Crystal & System & Method & Remark & Result \\
\hline
In₀.₁₈₇₅Al₀.₅Ga₀.₃₁₂₅N/Al₀.₀₆₂₅Ga₀.₉₃₇₅N heterojunction on GaN(101̄0) & - & HSE06+SOC & - & electron barrier from the first layer into the second 0.055 eV; calculated first layer's gap 3.407 eV; calculated second layer's gap 3.323 eV \\
monoclinic HfSe₃(101)/orthorhombic HfGeTe₄(010) interface & - & r2SCAN+rVV10 & - & work of separation 0.19 J/m²; shortest distance across 3.00 Å; interface dipole 0.36 eV \\
Si in place of Ga at the interface of TiN(111) on GaN(10-10) & 3.03×10¹⁴ per cm² & r²SCAN & another sort of site lies lower; a lone dopant may differ; an idealized interface; this method failed its lab check on Si and Ge & energy relative to the main interface site (in place of Ga, in the interior of GaN) 2.14 eV; energy relative to the main interface site (in place of Ga, in the sixth atomic layer of GaN) 1.77 eV; energy relative to the main interface site (in place of Ga, in the third atomic layer of GaN) 1.14 eV; energy relative to the main interface site (in place of Ga, in the second atomic layer of GaN) 0.00 eV; energy relative to the main interface site (in place of Ga, in the first atomic layer of GaN) 0.25 eV; energy relative to the main interface site (in place of Ti, in the first atomic layer of TiN) -0.21 eV \\
Pm-3m NiAl(110) on Fd-3m C(110) & - & r2SCAN+rVV10 with HSE06 band edges & this method failed a lab check: a barrier's change between two metals on one substrate & electron barrier 3.99 eV; hole barrier 1.32 eV \\